At the r2SCAN level, an O atom (of a hydroxyl; neighbours Zn at 1.97 Å (which has 4 O), In at 2.19 Å (5 O), In at 2.43 Å (4 O); H at 0.981 Å; 0.98 Å from the defect) at interstitial H (charge -1; as a hydroxyl; nearest metals Zn at 2.4 Å, In at 2.5 Å, In at 2.5 Å, In at 2.6 Å and Ga at 2.9 Å) in low-density non-crystalline InGaZnO4 (mass density 5.53 g/cm³) (remark: not checked against measurements; a learned potential made the glass; it may ionize in a larger cell; metals trap two of the electrons, and in HSE06 such forms are almost never as stable as charge +1; without the cell's charged background, about 0.2 eV higher per unit of positive charge; with the core hole its sign may differ) shows a ΔE_B(O 1s, initial state) with respect to the pristine-film O average of 0.89 eV and an initial-state ΔBE(O 1s) vs. the same atom without the defect of 0.98 eV.

According to rev-vdW-DF2, an R-type WS2 homobilayer switching from AbA BcB to AbA CaC stacking by interlayer sliding (at +1% biaxial strain, sites lettered from the bottom, anions in capitals) (remark: not checked against measurements; sensitive to the choice of valence shells) has a shear domain wall energy (Frenkel-Kontorova model) of 0.974 eV/nm, a Frenkel-Kontorova tensile soliton energy of 1.549 eV/nm and a width of a tensile domain wall in the Frenkel–Kontorova model of 6.44 nm.

According to scalar-relativistic r2SCAN, an isolated system of one neutral sodium atom and one neutral molybdenum atom (lowest electronic state found) has an energy separation of the two lowest-lying electronic configurations found at an internuclear distance of 0.7 Å of 0.64 eV, an energy separation of the two lowest-lying electronic configurations found at an internuclear distance of 0.8 Å of 0.32 eV, an energy separation of the two lowest-lying electronic configurations found at an internuclear distance of 0.9 Å of 0.41 eV, an energy separation of the two lowest-lying electronic configurations found at an internuclear distance of 1 Å of 0.69 eV, an energy separation of the two lowest-lying electronic configurations found at an internuclear distance of 1.1 Å of 0.81 eV and an energy separation of the two lowest-lying electronic configurations found at an internuclear distance of 1.2 Å of 0.89 eV.

At the r2SCAN level, La- and Ta-codoped o-HfO2 (Pca2₁), La at 3.12% and Ta at 3.12% of the cation sublattice (stress-free, one quasi-random Hf30LaTaO64 cell, uniform polarization reversal with the polar and spacer layers swapping roles) (remark: the same calculation in r2SCAN+rVV10 missed its lab check; another path to the same state is lower; real films switch at far lower fields) shows an intrinsic coercive field from the maximum slope of the switching path, forward of 16.4 MV/cm and an intrinsic switching field from the maximum slope of the energy path, backward of 13.9 MV/cm.